Computed values

Task: estimate the r2SCAN result for BaAgGe (10$\bar{1}$3) [P6$_3$/mmc].
Answer: surface energy 0.7 J/m2

Task: estimate the r²SCAN+rVV10 result for the (110) surface of SrNH [Pnma].
Answer: surface energy 0.6 J/m2